Calculated properties

At the r2SCAN ΔSCF level, an O atom (neighbours Ga at 1.84 Å (which has 4 O), Zn at 1.94 Å (4 O), In at 2.08 Å (5 O); 3.29 Å from the defect) at an O vacancy (charge 0; the missing O was bonded to 1 In, 1 Ga and 1 Zn; nearest metals Zn at 1.6 Å, Ga at 1.8 Å, In at 2.5 Å, Zn at 2.6 Å and In at 3.1 Å) in low-density non-crystalline InGaZnO4 (mass density 5.24 g/cm³) (remark: not checked against measurements; a learned potential made the glass) shows an O 1s core-level shift (CLS) from the mean O binding energy in the pristine film of -0.11 eV.
At the LAK ΔSCF on r2SCAN geometries level, an O atom (neighbours Ga at 1.85 Å (which has 5 O), Ga at 1.86 Å (5 O), Zn at 1.87 Å (4 O)) in amorphous Ga-Zn oxide (Ga:Zn = 2:1) (defect-free, quenched sample 2) (remark: not checked against measurements; a learned potential made the glass) shows an O 1s core-level shift (CLS) from the mean O binding energy in the pristine film of -0.35 eV.
According to r2SCAN ΔSCF on HSE06 geometries, an O atom (bonded to 2 Si at 1.62 to 1.64 Å with an angle of 144°; 3.5 Å from the defect's centre; 2.8 Å into the Si from the interface) at a regular Si-Si bond with added H (charge 0; spin moment 1 μB; 1.8 Å into the Si from the interface) in a stack of (001)Si/SiO2 structure (model no. 2) (remark: atoms' shifts narrowly missed their lab check; one small model of the interface; the mean of any spin-split line; atoms move off their sites; the passivant doesn't stay bonded at the defect; the named bond stays whole, and another breaks) has an O 1s core-level shift (CLS) referenced to the same atom in the defect-free cell of -0.13 eV.
At the RPBE ΔSCF on r2SCAN+rVV10 geometries level, an O atom (bonded to 3 Cu of the surface) of reacted HO2 (split into OH (on Cu) and O (on Cu)) on uncovered (111) face of copper (surface concentration Γ = 1.14 nm⁻²) (remark: not checked against measurements; other products may be lower) shows an E_B(O 1s) + Φ(adsorbate-free surface) − E_B(O 1s of O bonded to 2 H in gas-phase H2O) of -6.50 eV.